First-principles data

Within r2SCAN+U+rVV10, Bi2CoO3(SO4) [Pbcm] is found to have a CBM effective mass of 0.82 m₀.

Within r²SCAN, monoclinic Cs$_2$PtC$_2$O$_6$ [No. 12] is found to have a CBM effective mass of 0.97 m₀.

monoclinic CaGeSiO$_5$ [No. 15] was studied in r²SCAN, where its CBM effective mass equals 0.49 m₀.

orthorhombic elemental fluorine (F) [No. 64] was studied in r2SCAN+rVV10, where its CBM effective mass equals 2.90 m₀.

triclinic Y$_2$As$_4$O$_9$ [No. 2] was studied in r²SCAN, where its CBM effective mass equals 2.00 m₀.

Within r2SCAN+rVV10, rhombohedral Li$_2$KSbCl$_6$ [No. 148] is found to have a CBM effective mass of 1.40 m₀.

rhombohedral Cs$_2$HF [No. 166] was studied in r2SCAN+rVV10, where its CBM effective mass equals 0.71 m₀.

orthorhombic Au$_2$BaGeS$_4$ [No. 20] was studied in r²SCAN, where its CBM effective mass equals 0.36 m₀.

monoclinic VBrCl$_3$ [No. 11] was studied in r2SCAN+U+rVV10, where its CBM effective mass equals 26.00 m₀.

Within r2SCAN+U, MgFe2PaO6 [R3] is found to have a CBM effective mass of 6.20 m₀.

Within r²SCAN, NaScSi2O6 [C2/c] is found to have a CBM effective mass of 6.10 m₀.

Within r2SCAN+rVV10, triclinic C$_{11}$H$_{17}$ClO$_2$ [No. 2] is found to have a CBM effective mass of 4.00 m₀.

Within r2SCAN+rVV10, triclinic C$_8$H$_6$N$_4$OS [No. 2] is found to have a CBM effective mass of 4.60 m₀.

Within r²SCAN, Ag3Cl2F [I4/mmm] is found to have a CBM effective mass of 0.35 m₀.

LiTlPtO4 [Imma] was studied in r²SCAN, where its CBM effective mass equals 0.63 m₀.

monoclinic DyTbI$_6$ [No. 5] was studied in r2SCAN+rVV10, where its CBM effective mass equals 0.79 m₀.

Within r²SCAN, SnGe3O8 [Immm] is found to have a CBM effective mass of 0.25 m₀.

triclinic Mo$_2$P$_3$O$_{12}$ [No. 1] was studied in r2SCAN+U, where its CBM effective mass equals 5.10 m₀.

Within r2SCAN+rVV10, tetragonal MnCd$_4$Te$_5$ [No. 82] is found to have a CBM effective mass of 0.17 m₀.

Within r2SCAN+rVV10, monoclinic Ga$_2$GeCl$_8$ [No. 12] is found to have a CBM effective mass of 1.00 m₀.

Rb3K2AuBi2 [R-3m] was studied in r2SCAN+rVV10, where its CBM effective mass equals 0.18 m₀.

Within r2SCAN+rVV10, orthorhombic chromium antimony triselenide (CrSbSe$_3$) [No. 62] is found to have a CBM effective mass of 1.20 m₀.

Within r2SCAN+rVV10, Ca3InAs3 [Pnma] is found to have a CBM effective mass of 0.33 m₀.

hexagonal Ga$_6$B$_5$O$_{15}$F$_3$ [No. 176] was studied in r²SCAN, where its CBM effective mass equals 0.47 m₀.